AlNbN2 (R-3m, no. 166), point defect v_N^{0}, 28-atom simulation cell by DFT (LDA) → average outward displacement of the defect's nearest neighbors 0.048 Å, largest displacement magnitude among host-lattice atoms 0.066 Å
CsCl-type CsH (Pm-3m, no. 221), point defect v_H^{0}, 32-atom simulation cell by DFT (PBE) → average outward displacement of the defect's nearest neighbors 0.059 Å, largest displacement magnitude among host-lattice atoms 0.059 Å
NaLiTa2O6 (R3), neutral Li vacancy, 40-atom cell by DFT (PBE) → average outward displacement of the defect's nearest neighbors 0.118 Å, largest displacement magnitude among host-lattice atoms 0.153 Å
NbW3S8 (Pmm2, no. 25), point defect v_W^{0} (site 2 of 3), 24-atom simulation cell by r2SCAN+D3(BJ) → average outward displacement of the defect's nearest neighbors 0.040 Å, largest displacement magnitude among host-lattice atoms 0.113 Å
GaVTe4 (P2/m, no. 10), point defect Ga_Te^{0} (next to 1 Ga and 2 V), 24-atom simulation cell by PBE+D3(BJ) → average outward displacement of the defect's nearest neighbors 0.120 Å, largest displacement magnitude among host-lattice atoms 0.360 Å
CsCl-type ZrRu, point defect Ru_Zr^{0}, 32-atom simulation cell by DFT (PBE) → average outward displacement of the defect's nearest neighbors 0.034 Å, largest displacement magnitude among host-lattice atoms 0.118 Å
r-BN (R3m), neutral N vacancy, 32-atom cell by rev-vdW-DF2 → average outward displacement of the defect's nearest neighbors -0.099 Å, largest displacement magnitude among host-lattice atoms 0.099 Å
ZrTiSi4 (F222), neutral Zr vacancy, 36-atom cell by DFT (PBE) → average outward displacement of the defect's nearest neighbors -0.099 Å, largest displacement magnitude among host-lattice atoms 0.236 Å